Computed values

compound; system; theory; average C–Ga bond length (4 bonds of the defect C, 64-site supercell, single k-point) [Å]
cubic GaAs; tellurium-for-arsenic substitution next to a carbon-for-arsenic substitution (TeAs–CAs), charge 0, Cs symmetry; HSE06 at r²SCAN's lattice; 2.044